| formula | space group | system | theory | remark | result |
|---|---|---|---|---|---|
| RuAl | Pm-3m | C-H pair (interstitial C and interstitial H), CsCl type structure, 108-site supercell, 3.38 Å apart, sharing 1 host neighbour, C beside 2 Al and 4 Ru, H beside 2 Ru and 2 Al | PBEsol on rescaled r2SCAN geometries | not checked against measurements | E$_{bind}$ (> 0 attractive, < 0 repulsive) -0.024 eV |
| amorphous mixed oxide of indium, gallium and zinc in the atomic proportions 3:1:1 | - | O atom (bonded to 2 In and 2 Zn; 3.27 Å from the defect) at an O vacancy with one H 3.6 Å away (charge -1; as H on metal; the missing O was bonded to 2 In and 1 Zn; the metals nearest to the vacant site are In at 1.6 Å, In at 2.1 Å, In at 2.2 Å, Zn at 2.6 Å and Zn at 3.1 Å) | r2SCAN | such values missed their lab check; a learned potential made the glass; it may ionize in a larger cell; metals trap two of the electrons, and in HSE06 such forms are almost never as stable as charge +1 | ¹⁷O C_Q -2.60 MHz; quadrupolar asymmetry parameter η$_{Q}$ 0.82 |
| amorphous GeSe2 | - | reaction Se-Se + H2 → Se-H + H-Se of one molecule with one Se-Se bond, lowest found in a search over such bonds | rev-vdW-DF2 on r2SCAN+rVV10 geometries | the same calculation in r2SCAN+rVV10 missed its lab check on reaction energies; a learned potential made the glass | reaction energy ΔE referenced to the isolated molecule and the bare glass, negative if favorable -0.10 eV |
| gas-phase dissociative electron attachment e⁻ + CrO2(OiPr)2 → CrO(OiPr)2 + O⁻ | - | - | ωB97M-V//ωB97X-D3(BJ) | not checked against measurements; the double hybrid and the other functionals disagree | thermochemical threshold E$_{th}$(0 K) 2.57 eV |
| the gas-phase protolysis WH2Cl4 + H2 → WH3Cl3 + HCl | - | - | PW6B95-D3(BJ)//ωB97X-D3(BJ) | the same calculation in ωB97M-V missed its lab check on transition metals' reaction enthalpies | ΔH of reaction at 298 K 36.8 kJ/mol |
| perovskite SrTiO3 with 1 Ca for Sr and 1 Hf for Ti in 8 formula units | - | one quasi-random cell, stress-free, space group P1 | HSE06 on r2SCAN+rVV10 geometries | not checked against measurements | calculated band gap E$_{g}$ 3.73 eV |
| monoclinic HfO$_{2}$(001) film on an amorphous SiO$_{2}$ substrate | - | Si atom (bonded to 3 O at 1.62 to 1.71 Å and 1 Si at 2.36 Å; 1.4 Å from the defect's centre; 1.5 Å into the amorphous SiO2 from the interface) at an O vacancy (charge 0; 2.0 Å into the amorphous SiO2 from the interface) in a stack | HSE06 ΔSCF | atoms' shifts narrowly missed their lab check; one small model of the interface; the frozen core made Si's shifts 12% too large in test molecules | Si 2p core-level shift (CLS) referenced to the same atom in the defect-free cell -1.01 eV |
| Sb(N(CH$_{3}$)$_{2}$)3 + CH$_{3}$ → Sb(CH$_{3}$NCH$_{2}$)(N(CH$_{3}$)$_{2}$)2 + CH$_{4}$ in the gas phase | - | - | transition-state theory with Eckart tunneling on ωB97M-V//ωB97X-D3(BJ) | - | high-pressure-limit log₁₀(reaction efficiency per collision) at 100 °C -8.0; high-pressure-limit log₁₀(reaction efficiency per collision) at 200 °C -7.3; high-pressure-limit log₁₀(reaction efficiency per collision) at 300 °C -6.7; high-pressure-limit log₁₀(reaction efficiency per collision) at 400 °C -6.3 |